{"compound": "Mo6SbTe8", "space_group": "R-3, No. 148", "method": "DFT (PBE)", "formation energy per atom [eV/atom]": -0.13}
{"compound": "VCrO3", "space_group": "R3c, No. 161", "method": "vdW-DF-cx", "formation energy per atom [eV/atom]": -2.27}
{"compound": "PtTaSi2", "space_group": "Pmn2_1, No. 31", "method": "DFT (PBEsol)", "formation energy per atom [eV/atom]": -0.44}
{"compound": "TiMoCN", "space_group": "P3m1", "method": "MACE-MPA-0 (machine-learned potential)", "formation energy per atom [eV/atom]": -0.63}
{"compound": "ordered Sn0.125Ge0.875", "space_group": "P3m1, No. 156", "method": "DFT (PBE)", "formation energy per atom [eV/atom]": 0.04}
{"compound": "WReO6", "space_group": "Fm-3m", "method": "DFT (PBE)", "remark": "doubtful: it includes the strain energy of another functional's geometry", "formation energy per atom [eV/atom]": -1.90}
{"compound": "Zn4YBa2O8", "space_group": "Cmmm, No. 65", "method": "DFT (PBE)", "formation energy per atom [eV/atom]": -1.96}
{"compound": "WCu5", "space_group": "P6322", "method": "PET-MAD-S 1.6 (machine-learned potential)", "formation energy per atom [eV/atom]": 0.35}
{"compound": "NiIn2S4", "space_group": "Fd-3m", "method": "PET-OMat-S (machine-learned potential)", "formation energy per atom [eV/atom]": -0.41}
{"compound": "ScLaSi", "space_group": "I4/mmm, No. 139", "method": "DFT (PBE)", "formation energy per atom [eV/atom]": -0.62}
{"compound": "Al2PtRh", "space_group": "C2/m, No. 12", "method": "DFT (r2SCAN)", "formation energy per atom [eV/atom]": -0.80}
{"compound": "Zn2NCl", "space_group": "P3m1, No. 156", "method": "DFT (PBEsol)", "formation energy per atom [eV/atom]": -0.32}